DFT results

* GeO in Cmc21: SevenNet-l3i5 (machine-learned potential) (remark: doubtful: it includes the strain energy of another functional's geometry) E_f -0.98 eV atom⁻¹; vs observed: GeO (phase not stated): formation enthalpy = -261.9 kJ/mol, or -1.357 eV/atom (298 K)
* TiRe in Cmmm: DFT (r2SCAN) calculated energy gap 0.00 eV
* TaNb2AsO10 in P-4: DFT (PBEsol) (remark: doubtful) direction-averaged hole mass mh (harmonic mean) 2.362 m_e
* Co4Al3Fe in P4/mmm, +1% biaxial strain in the (100) plane: EAM (force field) strain energy per atom 0.868 meV atom⁻¹, average in-plane stress (σxx + σyy)/2 (tensile > 0) 1.101 GPa
* Hf2ZrO6 in P-3m1, at 15 gigapascals: DFT (PBEsol) calculated minimum direct band gap 3.774 eV
* monoclinic ZrO2, -1.5% (001) biaxial strain: DFT (PBE) strain energy per atom 6.518 meV atom⁻¹, average in-plane stress (σxx + σyy)/2 (tensile > 0) -5.584 GPa
* Hf2SnSiO8 in I-4m2, +1% biaxial strain in the (100) plane: DFT (PBE) c-axis length 6.481 Å, volumetric mass density 7.109 g/cm^3, average nearest-neighbor distance ⟨dNN⟩ 1.855 Å, minimum distance from Hf to its nearest neighbors 2.061 Å, longest Hf bond length in the first coordination shell 2.260 Å, (100) out-of-plane strain -0.953 %
* BaF2 in Fm-3m, constrained to the SrF2 lattice: hybrid DFT (HSE06) calculated minimum direct band gap 9.584 eV; vs observed: unstrained BaF2 (fluorite, Fm-3m): smallest direct gap = 11.0 eV (single crystal, Γ15-Γ1 interband transition, above exciton peak, reflection spectra)